Calculated properties

Calculations on orthorhombic BiPtIr₂O₆ (Cmmm) with r2SCAN yield a shear modulus μ of 79 GPa and a Young's modulus (Y) of 212 GPa. With r2SCAN, we obtain for BaHfTe2 (Cmcm) an E_f of -1.4 eV atom⁻¹. Calculations on LiMg6GaO8 (P4/mmm) with AFQMC on the volume (with the RPA's size correction) yield an AFQMC bulk modulus of 148 GPa, a V_0 (AFQMC) of 9.26 A^3/atom and a relative AFQMC correction to the equilibrium volume of 0.8 %. Calculations on cubic CuCr₄VS₈ (F-43m) with r2SCAN yield an E(lowest non-FM order) − E(FM) of 26 meV per magnetic atom. With r²SCAN+U, we obtain for triclinic MgMn₅Cr(PO₄)₆ (P1) a density of 3.41 g/cm3 and an energy relative to competing phases of 47 meV/atom. Calculations on Sn2MoO7 (P21/c) with r²SCAN+rVV10 yield a density of 6.28 g/cm3, an energy relative to competing phases of 39 meV/atom and an E_coh per atom of 5.26 eV atom⁻¹. With r2SCAN, we obtain for monoclinic SiB₁₂C₂ (Cm) an average volume per atom of 8 A^3/atom. With r²SCAN+U, we obtain for TiV2O6 (Pnnm) an average volume per atom of 10 A^3/atom.